First-principles data

the reaction CCHCHCCHC* → CHCCHCHC* + C* on Rh(111); harmonic transition-state theory on rev-vdW-DF2 (remark: this method missed its lab check on barriers); log₁₀ of the forward rate constant k_f (s⁻¹) at 200 °C: -0.4; log₁₀ of the forward rate constant k_f (s⁻¹) at 300 °C: 2.0; log₁₀ of the forward rate constant k_f (s⁻¹) at 400 °C: 3.8; log10(k_rev/s⁻¹) at 300 °C, per site at unit coverages: 3.1
the reaction MoOF4* + SiH3* → MoOF3* + SiH3F* on Mo(110); harmonic transition-state theory on optB88-vdW//rev-vdW-DF2 (remark: the same calculation in rev-vdW-DF2 missed its lab check on barriers); log10 of the site-normalized forward rate constant in s⁻¹ at unit coverages, 200 °C: 7.9; log10 of the site-normalized forward rate constant in s⁻¹ at unit coverages, 300 °C: 8.7; log10 of the site-normalized forward rate constant in s⁻¹ at unit coverages, 400 °C: 9.3; log10(k_rev/s⁻¹) at 300 °C, per site at unit coverages: 2.3
surface reaction CH3C(C)CC(CH3)CO_ads → CH3C(C)CCCH3_ads + CO_ads over Ru(10-11); harmonic transition-state theory on optB88-vdW//rev-vdW-DF2 (remark: the same calculation in rev-vdW-DF2 missed its lab check on barriers); log₁₀ of the forward rate constant k_f (s⁻¹) at 200 °C: 3.4; log₁₀ of the forward rate constant k_f (s⁻¹) at 300 °C: 5.3; log₁₀ of the forward rate constant k_f (s⁻¹) at 400 °C: 6.7; log10(k_rev/s⁻¹) at 300 °C, per site at unit coverages: 0.0
the reaction Ta(NH2)F* → Ta(NH2)* + F* on N-terminated ε-TaN(10-11); harmonic transition-state theory on r2SCAN+rVV10//rev-vdW-DF2 (remark: the same calculation in rev-vdW-DF2 missed its lab check on barriers); log₁₀ of the forward rate constant k_f (s⁻¹) at 200 °C: -0.4; log₁₀ of the forward rate constant k_f (s⁻¹) at 300 °C: 1.8; log₁₀ of the forward rate constant k_f (s⁻¹) at 400 °C: 3.4; log10(k_rev/s⁻¹) at 300 °C, per site at unit coverages: 5.6
scission of chemisorbed CH4 into adsorbed CH3 and adsorbed H on CsCl-type RuSi(110) with Ru/Si termination; harmonic transition-state theory on RPBE//rev-vdW-DF2; log₁₀ of the forward rate constant k_f (s⁻¹) at 200 °C: -2.3; log₁₀ of the forward rate constant k_f (s⁻¹) at 300 °C: -0.1; log₁₀ of the forward rate constant k_f (s⁻¹) at 400 °C: 1.5; log10(k_rev/s⁻¹) at 300 °C, per site at unit coverages: 8.6; log10 of the reactive uptake coefficient per gas-surface collision at T = 300 °C: -13.3
splitting of Ti(HCl)(NH2)Cl* into Ti(NH2)Cl* + HCl* on the mixed nitrogen/titanium-terminated TiN(100) surface; harmonic transition-state theory on RPBE//rev-vdW-DF2 (remark: freeing the products takes more than this barrier; a reactant or product has no intact minimum; further bonds break past the saddle); log₁₀ of the forward rate constant k_f (s⁻¹) at 200 °C: 12.9; log₁₀ of the forward rate constant k_f (s⁻¹) at 300 °C: 12.8; log₁₀ of the forward rate constant k_f (s⁻¹) at 400 °C: 12.8
surface reaction CH3C(O)CHCCHC(ads) + O(ads) → CH2C(O)CHCCHC(ads) + OH(ads) on Ir(111); harmonic transition-state theory on RPBE//rev-vdW-DF2 (remark: the barrier may be too low, as DFT didn't follow the whole path); log10 of the site-normalized forward rate constant in s⁻¹ at unit coverages, 200 °C: 0.0; log10 of the site-normalized forward rate constant in s⁻¹ at unit coverages, 300 °C: 2.1; log10 of the site-normalized forward rate constant in s⁻¹ at unit coverages, 400 °C: 3.5; log10(k_rev/s⁻¹) at 300 °C, per site at unit coverages: 6.3
elementary step H2O* + * → OH* + H* on C54-TiSi2(111) with Si termination; harmonic transition-state theory on optB88-vdW//rev-vdW-DF2 (remark: the same calculation in rev-vdW-DF2 missed its lab check on barriers); log₁₀ of the forward rate constant k_f (s⁻¹) at 200 °C: 8.1; log₁₀ of the forward rate constant k_f (s⁻¹) at 300 °C: 8.8; log₁₀ of the forward rate constant k_f (s⁻¹) at 400 °C: 9.3; log10(k_rev/s⁻¹) at 300 °C, per site at unit coverages: 2.1; log10 of the reactive uptake coefficient per gas-surface collision at T = 300 °C: -4.0